DFT results

Sr2PbSnO6 (#123); PBE (remark: doubtful); density of states within about 0.2 eV of the Fermi energy: 0.010 states/eV per atom
SnCdSeTe (#6); LDA; density of states within about 0.2 eV of the Fermi energy: 0.140 states/eV per atom
rutile NbO2; PW91; density of states within about 0.2 eV of the Fermi energy: 0.523 states/eV per atom
Au2ClBr (#166); LDA; density of states within about 0.2 eV of the Fermi energy: 0.365 states/eV per atom; avg. Fermi velocity v_F: 4.297 10⁵ m/s; C11: 89.74 GPa; C12: 90.53 GPa; C13: 73.69 GPa; C33: 67.76 GPa
GaSbTe3 (R3m); PBE+D3(BJ); density of states within about 0.2 eV of the Fermi energy: 0.328 states/eV per atom
TiReS3Te (#156); PBE+D3(BJ); density of states within about 0.2 eV of the Fermi energy: 0.813 states/eV per atom
NaPd3 (#139), biaxial ε_∥ = +2%, (001) plane; PBE; density of states within about 0.2 eV of the Fermi energy: 1.240 states/eV per atom; avg. Fermi velocity v_F: 1.905 10⁵ m/s
CoNiSi (#156); rSCAN; density of states within about 0.2 eV of the Fermi energy: 0.702 states/eV per atom
Sr2TiMnO6 (#123); PBE (remark: not the ground state; doubtful); density of states within about 0.2 eV of the Fermi energy: 0.087 states/eV per atom; spin polarization near E_F: 89.38 %
ScZn3C2 (#191), at the lattice parameters of LaZn3C2; PBE (remark: doubtful); density of states within about 0.2 eV of the Fermi energy: 0.438 states/eV per atom
V2B3 (#63), strained +3% in shear between [001] and [010]; PBE; density of states within about 0.2 eV of the Fermi energy: 0.405 states/eV per atom; strain-induced change in total energy: 5.853 meV/atom; shear stress: 7.494 GPa
ZrCrN2 (#164); PBE (remark: not the ground state); density of states within about 0.2 eV of the Fermi energy: 0.314 states/eV per atom; avg. Fermi velocity v_F: 3.718 10⁵ m/s; spin polarization near E_F: 42.27 %; maximum local spin moment: 2.503 μB
Zr2WMoN4 (Cm), +1% biaxial strain in the (001) plane; LDA; density of states within about 0.2 eV of the Fermi energy: 0.310 states/eV per atom
WC-type NbN, (0001)-plane biaxial strain: +3%, cell clamped out of plane; LAK; density of states within about 0.2 eV of the Fermi energy: 0.073 states/eV per atom
NiAs-type PtSb (#194); LDA (VWN); density of states within about 0.2 eV of the Fermi energy: 0.480 states/eV per atom
Co4HfTiGe4 (#65); PBEsol; density of states within about 0.2 eV of the Fermi energy: 0.650 states/eV per atom
Co3NiGe4 (#146), (0001)-plane biaxial strain: +1.6%, cell clamped out of plane; PBE (remark: doubtful: the k-mesh, or the interpolation on it, may be too coarse); density of states within about 0.2 eV of the Fermi energy: 0.451 states/eV per atom
Sn2Pb3Si3 (#160), (0001)-plane biaxial strain: +2%, cell clamped out of plane; PBEsol; density of states within about 0.2 eV of the Fermi energy: 0.136 states/eV per atom; strain-induced change in total energy: 8.040 meV/atom; average in-plane stress (σ_xx + σ_yy)/2 (tensile > 0): 1.863 GPa
YCBr, free-standing 2D crystal; PBEsol; density of states within about 0.2 eV of the Fermi energy: 0.281 states/eV per atom
FeCo2Ni (#123), biaxial ε_∥ = +3.6%, (001) plane; PBEsol; density of states within about 0.2 eV of the Fermi energy: 1.154 states/eV per atom; avg. Fermi velocity v_F: 2.767 10⁵ m/s; spin polarization near E_F: -65.48 %; maximum local spin moment: 2.432 μB; strain-induced change in total energy: 20.82 meV/atom; average in-plane stress (σ_xx + σ_yy)/2 (tensile > 0): 7.706 GPa
MoReSe4 (P-6m2); r2SCAN+rVV10; density of states within about 0.2 eV of the Fermi energy: 0.372 states/eV per atom; spin polarization near E_F: 78.83 %; maximum local spin moment: 0.921 μB
LaRhSi3 (#107), strained +1.2% in shear between [100] and [001]; r2SCAN; density of states within about 0.2 eV of the Fermi energy: 0.335 states/eV per atom; strain-induced change in total energy: 0.568 meV/atom; shear stress: 0.852 GPa
VNbCP (#187); MS2 (remark: doubtful: the k-mesh, or the interpolation on it, may be too coarse); density of states within about 0.2 eV of the Fermi energy: 0.362 states/eV per atom
Au4NiIn2Sn (Pmm2); PBEsol (remark: doubtful: the k-mesh, or the interpolation on it, may be too coarse); density of states within about 0.2 eV of the Fermi energy: 0.451 states/eV per atom
Pb2TiMoO6 (#225); optB88-vdW; density of states within about 0.2 eV of the Fermi energy: 0.404 states/eV per atom; spin polarization near E_F: 11.66 %
GeCSi6 (#146), biaxial ε_∥ = -1%, (0001) plane; PBE; density of states within about 0.2 eV of the Fermi energy: 0.144 states/eV per atom; strain-induced change in total energy: 1.944 meV/atom; average in-plane stress (σ_xx + σ_yy)/2 (tensile > 0): -1.880 GPa
simple cubic Sn, at p = 8 GPa; revPBE; density of states within about 0.2 eV of the Fermi energy: 0.482 states/eV per atom; avg. Fermi velocity v_F: 14.35 10⁵ m/s
CoCu (#187); PBEsol; density of states within about 0.2 eV of the Fermi energy: 1.058 states/eV per atom; avg. Fermi velocity v_F: 3.022 10⁵ m/s; spin polarization near E_F: -67.40 %; maximum local spin moment: 1.571 μB
CsCl-type LiPb; PBE; density of states within about 0.2 eV of the Fermi energy: 0.356 states/eV per atom; avg. Fermi velocity v_F: 13.67 10⁵ m/s; VRH shear modulus G: 12.81 GPa; VRH-averaged elastic modulus E: 33.89 GPa; C11: 46.05 GPa; C12: 24.79 GPa
Zr2TlC (P63/mmc); r2SCAN; density of states within about 0.2 eV of the Fermi energy: 0.268 states/eV per atom
TiN, -0.5% [001] uniaxial strain; LDA; density of states within about 0.2 eV of the Fermi energy: 0.395 states/eV per atom; avg. Fermi velocity v_F: 7.388 10⁵ m/s; strain-induced change in total energy: 0.444 meV/atom; uniaxial stress (+ tensile, − compressive): -3.112 GPa
V2O5 (#139), at p = 8 GPa; PBE+D2; density of states within about 0.2 eV of the Fermi energy: 0.274 states/eV per atom